formula & space group & case & functional & result \\
\hline
Cu2ZnGeS2Te2 & Fmm2 & Si substituting for Ge, 1 in 4 & r²SCAN & a 7.907 Å; cell length b 8.081 Å; unit cell dimension c 11.26 Å; average of the 4 shortest interatomic distances from the doping site 2.357 Å; change in average atomic volume -0.674 % \\
Cs₄PtO₄ & I4/m & - & r²SCAN & a 8.577 Å; unit cell dimension c 5.981 Å \\
In6GaAs7 & I-4m2 & - & r²SCAN & a 4.272 Å; unit cell dimension c 42.41 Å \\
Pt₃Sn₄ & R-3m & - & r²SCAN & a 4.297 Å; unit cell dimension c 27.91 Å \\
Cd₆Se₅Te & Pm & As_Se (site 3 of 5), site fraction 1/10 & r²SCAN & a 7.500 Å; cell length b 4.392 Å; unit cell dimension c 10.85 Å; average of the 4 shortest interatomic distances from the doping site 2.605 Å; change in average atomic volume -0.370 % \\
NiAs-type titanium monoselenide & P6₃/mmc & Ni_Ti, site fraction 1/18 & r²SCAN & a 3.489 Å; unit cell dimension c 6.561 Å; average of the 6 shortest interatomic distances from the doping site 2.533 Å; change in average atomic volume 0.833 % \\
Hf3NbC2Si2 & P3m1 & - & r²SCAN & a 3.250 Å; unit cell dimension c 13.14 Å; ρ_calc 9.791 g/cm^3; average distance from each atom to its closest neighbor 2.378 Å; minimum atomic pair distance r_min 2.238 Å \\
MnCo₂CuN & P2/m & - & GGA-PBEsol & a 3.683 Å; cell length b 3.682 Å; unit cell dimension c 3.721 Å \\